When ThNa2P2 (P-3m1, trigonal) is calculated with HSE, the calculated energy band gap is 1.98 eV. When TlSc3B4O12 (R32, rhombohedral) is calculated with r²SCAN, the average QTAIM atomic volume of Tl is 16.7 Å^3, the average QTAIM atomic volume of Sc is 8.4 Å^3, the average QTAIM atomic volume of B is 1.5 Å^3 and the average QTAIM atomic volume of O is 14.0 Å^3. We ran r²SCAN on K2Pu2O7 (C2/c) and found that its atomic volume is 16.5 Å^3/atom. When AuNiO2 (R-3m, rhombohedral) is calculated with r2SCAN+U, the size of the spin moment per nickel atom with spin-orbit interaction included is 1.43 μ_B and the total spin magnetic moment with spin-orbit coupling is 1.27 μB per formula unit. We ran r2SCAN+rVV10 shifted to the HSE06 gap on C4H10N2O2 (Pnma, orthorhombic) and found that its a-axis refractive index at 589 nm is 1.44, its RI at 589 nm (along b) is 1.64 and its refractive index n in the crystallographic c direction at λ = 589 nm is 1.50. We ran r²SCAN on LaYPd3 (Cmcm) and found that its electron occupation of the 4d subshell per palladium atom is 9.3 and its Pd 4d-band center vs. EF (occupied states) is -3.13 eV. We ran r²SCAN on Ag2Mg3 (I4/mmm, tetragonal) and found that its ratio of absorption cross-section to particle volume for a small sphere suspended in water at wavelengths of 400 to 700 nm is 10 μm²/μm³ and its ratio of absorption cross-section to particle volume for a small sphere suspended in water at wavelengths of 700 to 1350 nm is 3.7 μm²/μm³. We ran r²SCAN on Au5Pd5V2 (P-1, triclinic) and found that its largest local spin moment inside an integration sphere is 2.15 μ_B.